DFT results

Within HSE06+rVV10 on r²SCAN+rVV10 geometries, one In atom on a free-standing pristine WSe₂ monolayer with the trigonal prismatic 1H structure (remark: not checked against measurements) is found to have an activation energy for penetration of the sheet from its lowest-energy site of 5.25 eV.
one Au atom on free-standing pristine monolayer 1T-ZrS2 was studied in rev-vdW-DF2 on r²SCAN+rVV10 geometries (remark: not checked against measurements), where its activation energy for penetration of the sheet from its lowest-energy site equals 2.03 eV.
Within RPBE on r²SCAN+rVV10 geometries, one Ta atom on free-standing monolayer 1H-MoTe2 with O in place of one Te of the upper face (remark: not checked against measurements; the top is a crossing of two electronic states; the path crosses beside the opening) is found to have an activation energy for penetration of the sheet from its lowest-energy site of 4.29 eV.
Within RPBE on r²SCAN+rVV10 geometries, one Y atom on free-standing monolayer 1H-MoSe2 with O in place of one Se of the upper face (remark: not checked against measurements; assumes that the spin changes freely) is found to have an activation energy for penetration of the sheet from its lowest-energy site of 2.37 eV.
Ta adatom on free-standing single-layer 1H-MoS₂ containing three empty S columns about one ring was studied in rev-vdW-DF2 on r²SCAN+rVV10 geometries (remark: not checked against measurements; leaving the opening costs more; at its deepest site the atom has taken the place of one Mo, which it pushed off), where its activation energy for penetration of the sheet from its lowest-energy site equals 2.11 eV.
1T-TiS₂ monolayer, free-standing, with adjacent upper-face and lower-face S vacancies at minimum separation and one Hf atom was studied in rev-vdW-DF2 on r²SCAN+rVV10 geometries (remark: not checked against measurements; the empty opening is metastable; at its deepest site the atom has taken the place of one Ti, which it pushed off; a lower state that displaces an atom of the sheet isn't counted), where its activation energy for penetration of the sheet from its lowest-energy site equals 1.40 eV.